MACE-MPA-0 (machine-learned potential) gives Ca2Zn3In (space group Cm) a formation energy per atom of -0.34 eV per atom.